DFT results

Ga3Al2N2As3 (R3m) / PET-OMAD-S (machine-learned potential) / lowest optical phonon at the zone centre (negative if imaginary) 43.01 cm⁻¹
BaGd2PdO5 (P4/mbm) / PBEsol / largest spin moment on one atom 6.832 μB
antifluorite dilithium oxide (311) surface, film 13.8 angstroms in thickness / HSE06 / mean distance to the nearest neighbour 1.881 Å / distance between the film's outermost nuclei 12.79 Å / shortest distance between two atoms 1.700 Å
BiTe2 (C2/m), 2D sheet, 3 layers thick / rVV10 (remark: doubtful) / electron effective mass 0.41 electron masses